{"formula": "amorphous SiO2 with 4.1 OH/nm²", "case": "reaction BuCCH → C6H9* + H* (by C-H scission, opening one of the surface's Si-O bonds; BuCCH = 1-hexyne), 1.45 nm² cell, gas at 10 Pa", "xc": "transition-state theory on ωB97M-V//r²SCAN+rVV10", "remark": "r2SCAN+rVV10 missed its lab check on sticking probabilities; a higher saddle may lie on the way; one patch of a glass that a learned potential made; the slab has a lower form; with estimated vibrations", "log10 of the first-order rate constant for reaction of the adsorbed species, in s⁻¹, at 250 °C": -10.2}
{"formula": "amorphous Al2O3 with 7.2 OH/nm²", "case": "reaction Mo(MeCp)(CO)2(NO) → Mo(MeCp)(CO)(NO)* + CO (Mo(MeCp)(CO)2(NO) = dicarbonyl(methylcyclopentadienyl)(nitrosyl)molybdenum) at a full inhibitor layer of aniline (bound by aniline + OH* → C6H6N* + H2O; 4.5 per nm²), less one molecule per cell,, 1.11 nm² cell, gas at 10 Pa", "xc": "transition-state theory on ωB97M-V//r²SCAN+rVV10", "remark": "not checked against measurements; a higher saddle may lie on the way; from a constrained structure, not a true saddle; one patch of a glass that a learned potential made; the constraint may raise the top; the slab has a lower form; the true top may be higher; with estimated vibrations", "log10 of the first-order rate constant for reaction of the adsorbed species, in s⁻¹, at 250 °C": -18.1}
{"formula": "amorphous Si3N4 with 4.3 NH2 and 4.3 NH per 100 Å² of surface", "case": "reaction N-H* + Ru(tmm)(CO)3 → N-Ru(CO)3(tmm·H)* (Ru(tmm)(CO)3 = tricarbonyl(trimethylenemethane)ruthenium) at a full inhibitor layer of CF3COOH (bound by CF3COOH + NH2* → C2O2F3* + NH3; 3.4 per nm²), 1.16 nm² cell, gas at 10 Pa", "xc": "transition-state theory on ωB97M-V//r²SCAN+rVV10", "remark": "not checked against measurements; from a constrained structure, not a true saddle; its edge-sharing tetrahedra may be unusually reactive; one patch of a glass that a learned potential made; the slab has a lower form; the true top may be higher; with estimated vibrations", "log10 of the first-order rate constant for reaction of the adsorbed species, in s⁻¹, at 250 °C": -8.8}
{"formula": "amorphous HfO2 with 6.7 OH/nm²", "case": "reaction SnCl4 → SnCl3* + Cl*, 1.19 nm² cell, gas at 10 Pa", "xc": "transition-state theory on rev-vdW-DF2//r²SCAN+rVV10", "remark": "this method missed its lab check on sticking probabilities; one patch of a glass that a learned potential made", "log10 of the first-order rate constant for reaction of the adsorbed species, in s⁻¹, at 250 °C": 4.0}
{"formula": "clean Ru(0001) surface", "case": "reaction Ru(chd)(CO)3 → C9H7O3Ru* + H* (by C-H scission; Ru(chd)(CO)3 = tricarbonyl(1,3-cyclohexadiene)ruthenium) at a full inhibitor layer of acetic acid (bound by AcOH → C2H3O2* + ½ H2; 7.6 per nm²), 1.57 nm² cell, gas at 10 Pa", "xc": "transition-state theory on optB88-vdW//r²SCAN+rVV10", "remark": "not checked against measurements; a surface atom is drawn up, over an unknown barrier; from a constrained structure, not a true saddle; the inhibitors move aside, over an unknown barrier; with estimated vibrations", "log10 of the first-order rate constant for reaction of the adsorbed species, in s⁻¹, at 250 °C": -43.4}